Simulation summary

| Crystal | Space group | Theory | Result |
|---|---|---|---|
| LaLuCu2O2S2 | P4mm | r²SCAN with spin–orbit coupling | valence-band spin-splitting energy 0.00 meV; spin-splitting energy ΔE (CB) 0.00 meV; linear spin-splitting coefficient of the conduction band 0.20 eV Å |
| trigonal Mn1 O9 Ra3 Ta2 | P-3m1 | r²SCAN+U | minimum Ta–O interatomic distance 1.93 angstrom; minimum Mn–O interatomic distance 2.23 angstrom; minimum Ra–O interatomic distance 2.93 angstrom |
| orthorhombic Al1 Ba4 O8 Sb1 | Cmmm | r²SCAN | electron effective mass for density of states calculations 0.49 m_0; N$_c$ at 300 K 8.6e+18 cm⁻³; ΔE to next CB 0.33 eV; hole effective mass m$_h$* 1.8 m_0; hole DOS mass m$_{dh}$ 5.3 m_0; effective density of states at the valence band edge at 300 K 3.1e+20 cm⁻³ |
| tetragonal Ba2 F6 Ni1 | I4/mmm | r²SCAN+U | electron effective mass for density of states calculations 7.5 m_0; N$_c$ at 300 K 5.2e+20 cm⁻³; CB1–CB2 separation within the CBM spin channel 0.38 eV; hole effective mass m$_h$* 14 m_0; hole DOS mass m$_{dh}$ 12 m_0; effective density of states at the valence band edge at 300 K 1e+21 cm⁻³ |
| triclinic C6 Ca3 Fe1 Mg2 O18 | P-1 | r²SCAN+U | shear modulus of elasticity 42.4 GPa; elastic modulus (E) 111 GPa; lateral contraction ratio ν 0.31; mass per unit volume 3.01 g/cm^3; hydrostatic bulk modulus 94.8 GPa; universal anisotropy 1.6 |
| orthorhombic Al4 Ca1 Pt1 | Cmcm | r²SCAN | worst-axis ρ$_{0λ}$ 28.2 ×10⁻¹⁶ Ω m² |
| Na4Al3Cr(P2O7)4 | P1 | r²SCAN+U | atomic volume 11.0 Å^3/atom |
| tetragonal Ag1 V1 Zr1 | P4/nmm | r²SCAN | E$_f$ 0.00 eV/atom |
| orthorhombic Fe3 Ir2 Ni3 | Immm | r²SCAN | mean Bader charge on iron atoms 0.47 e; mean Bader charge on nickel atoms -0.13 e; mean Bader charge on iridium atoms -0.51 e |
| cubic Cu1 Pd1 Sn1 Ti1 | F-43m | r²SCAN | calculated E$_g$^SOC 0.00 eV |
| tetragonal La1 P2 Pt1 Rh1 | P4/nmm | r²SCAN | 5d orbital population per La atom (occupied states) 2.2; E$_F$-referenced center of mass of the occupied La 5d partial DOS -3.22 eV; 4f orbital population per La atom (occupied states) 0.2; E$_F$-referenced center of mass of the occupied La 4f partial DOS -2.21 eV; 4d orbital population per Rh atom (occupied states) 8.3; E$_F$-referenced center of mass of the occupied Rh 4d partial DOS -3.01 eV |
| tetragonal Ca2 Co1 N1 Pd1 | P4/mmm | r²SCAN | plasma energy 1.36 eV; v$_F$,rms 3.88 ×10⁵ m/s; interconnect figure of merit ρλ 115 ×10⁻¹⁶ Ω m²; minimum plasma energy ħω_p 1.01 eV; maximum plasma energy ħω_p 1.87 eV; figure of merit ρλ along the optimal transport axis 70.0 ×10⁻¹⁶ Ω m² |